{"formula": "lone N atom on free-standing monolayer h-BN with a four-atom defect hole consisting of one B site and its three neighbouring sites", "case": "at its landing site", "xc": "r²SCAN+rVV10", "remark": "bonds of the sheet break open", "theoretical gap between the filled and empty levels at Γ (in a periodic sheet of 68 atoms) [eV]": 1.85}
{"formula": "one Ar atom on free-standing monolayer h-BN with a 16-atom hole (four rings, fused as in pyrene) whose 10 rim atoms each carry one H", "case": "the relaxed defect's two sides differ, and one is called the upper, in its physisorption well on the way in from above", "xc": "HSE06-D3(BJ) on r²SCAN+rVV10 geometries", "theoretical gap between the filled and empty levels at Γ (in a periodic sheet of 122 atoms) [eV]": 5.78}